First-principles data

Ta₅Sn₂Ge (I4/mcm, tetragonal) was studied in r2SCAN+rVV10, where its density equals 13.73 g/cm³, its energy above competing phases equals 192 meV/atom, its cohesive energy equals 6.54 eV/atom and its states at Fermi level equals 0.37 per eV per atom.

Within r2SCAN, TaCo₃ (P6₃/mmc, hexagonal) is found to have a largest atomic moment of 1.10 μB, a magnetisation of 0.00 T, a size of the spin polarisation at Fermi level of 0.00 % and a lead of parallel spins over the best other order of -5 meV per magnetic atom.

Hf₂ReB₂ (P4/mbm, tetragonal) was studied in PBEsol, where its calculated band gap equals 0.0 eV.

Experimentally, SnO2 (P42/mnm) has an electronic permittivity of 4 (rutile, directional average). rutile SnO2 (P42/mnm) was studied in HSE06, on the structure from r2SCAN, where its electronic permittivity in HSE06 equals 3.92.

Within r2SCAN+U, MnTiO₄ (Cmmm, orthorhombic) (temperature: 300) (remark: without scattering by spins) is found to have a lattice thermal conductivity in its best direction at 300 K by the Boltzmann equation in r2SCAN+U of 34.02 W/(m K), a mean lattice thermal conductivity with one isotope of each element at 300 K by the Boltzmann equation in r2SCAN+U of 24.38 W/(m K), a lattice thermal conductivity along a at 300 K by the Boltzmann equation in r2SCAN+U of 20.62 W/(m K), a lattice thermal conductivity along b at 300 K by the Boltzmann equation in r2SCAN+U of 18.07 W/(m K) and a lattice thermal conductivity along c at 300 K by the Boltzmann equation in r2SCAN+U of 34.02 W/(m K).

the Mg₂GaAlO₅(010) surface (Ima2, orthorhombic) was studied in r2SCAN, where its surface energy equals 1.4 J/m².

HfNb₃C₄ (P3̄m1, trigonal) was studied in r2SCAN, where its density equals 9.11 g/cm³, its energy above competing phases equals 40 meV/atom, its cohesive energy equals 7.74 eV/atom and its states at Fermi level equals 0.45 per eV per atom.

Within r2SCAN, Ga₂GeO₅ (P1̄, triclinic) (temperature: 300) is found to have a lattice thermal conductivity in its best direction at 300 K by the Boltzmann equation in r2SCAN of 11.48 W/(m K), a mean lattice thermal conductivity with one isotope of each element at 300 K by the Boltzmann equation in r2SCAN of 9.72 W/(m K), a share of the heat-carrying phonons' scattering that is by four-phonon collisions at 300 K by the Boltzmann equation in r2SCAN of 3.4 %, a free path beyond which half of the heat is carried at 300 K by the Boltzmann equation in r2SCAN of 95.2 nm, a lattice thermal conductivity along a at 300 K by the Boltzmann equation in r2SCAN of 8.37 W/(m K) and a lattice thermal conductivity along b at 300 K by the Boltzmann equation in r2SCAN of 10.49 W/(m K).

TiP-type HfAs (P6₃/mmc, hexagonal) was studied in r2SCAN, where its phonon-limited resistivity at 300 K along the best direction in r2SCAN equals 31.91 μΩ cm, its ratio of the highest to the lowest resistivity by direction in r2SCAN equals 1.71, its phonon-limited resistivity at 77 K by Ziman's formula in r2SCAN equals 6.63 μΩ cm, its rise of the phonon-limited resistivity with temperature at 300 K in r2SCAN equals 0.355 % per K, its Drude lifetime of the electrons at 300 K in r2SCAN equals 13.9 fs and its plasma energy in r2SCAN equals 3.08 eV.

MgBe₃O₄ (P4̄3m, cubic) (temperature: 300, grain: 20) was studied in r2SCAN, where its lattice thermal conductivity in its best direction at 300 K by the Boltzmann equation in r2SCAN equals 48.37 W/(m K), its mean lattice thermal conductivity with one isotope of each element at 300 K by the Boltzmann equation in r2SCAN equals 49.53 W/(m K), its share of the heat-carrying phonons' scattering that is by four-phonon collisions at 300 K by the Boltzmann equation in r2SCAN equals 3.1 %, its free path beyond which half of the heat is carried at 300 K by the Boltzmann equation in r2SCAN equals 50.6 nm, its lattice thermal conductivity along a at 300 K by the Boltzmann equation in r2SCAN equals 48.37 W/(m K) and its lattice thermal conductivity along b at 300 K by the Boltzmann equation in r2SCAN equals 48.37 W/(m K).

Within r2SCAN, the TaPdPt₂(101) surface (Pmmn, orthorhombic) is found to have a surface energy of 2.4 J/m².

the ZnPtTeO₆(101) surface (P4₂nm, tetragonal) was studied in r2SCAN (remark: may be polar), where its surface energy equals 1.6 J/m².

Al₂GeV₂O₁₀ (Cmcm, orthorhombic) was studied in r2SCAN+U, where its volume equals 11 Å³ per atom.

Within Boltzmann transport with scattering in proportion to the density of states (r2SCAN's bands fitted to HSE06's, with spin-orbit coupling), BiGeTe3 (R-3) (temperature: 900, bands: hse06, doping: 20) is found to have a Seebeck coefficient with 10²⁰ electrons per cm³ at 900 K, with scattering in proportion to the density of states of 13 μV/K and a Seebeck coefficient with 10²⁰ holes per cm³ at 900 K, with scattering in proportion to the density of states of 57 μV/K.

In experiments on TlAgS2 (phase not stated), the band gap is 1.1 eV. Within HSE06, TlAgS₂ (I4̄2d, tetragonal) is found to have a calculated band gap of 0.4 eV.

Within HSE06, ZnSb2 (P41212) is found to have a volume of 32 Å³ per atom.

the BaBi₃O₄SeI(001) surface (C2/m, monoclinic) was studied in r2SCAN, where its surface energy equals 0.2 J/m².

Within r2SCAN+rVV10, Zn₂InAsSe₂ (Imm2, orthorhombic) (temperature: 300) is found to have a lattice thermal conductivity along c at 300 K by the Boltzmann equation in r2SCAN of 9.84 W/(m K).

MgGa₆Al₅Nb₃O₂₄ (Cm, monoclinic) was studied in r2SCANh, where its formation energy equals -2.7 eV per atom.

Within r2SCAN, ScGaRh₂O₆ (R3, rhombohedral) is found to have a net magnetic moment of 0.0 μB per atom.

Within r2SCAN+rVV10, Al₃SnGeSb₃ (R3m, rhombohedral) is found to have a formation energy of -0.1 eV per atom.

AlSiS3 (Cmc21) (gap: HSE06) was studied in r2SCAN with the gap of HSE06, with independent particles, where its highest principal long-wave refractive index equals 2.57 and its energy of the single oscillator that stands for its dispersion equals 6.4 eV.

Rb₃Cu₅O₄ (P1̄, triclinic) was studied in r2SCAN, where its calculated band gap equals 1.3 eV.

SnGeSe3 (R3) was studied in HSE06+D3, where its net magnetic moment equals 0.0 μB per atom.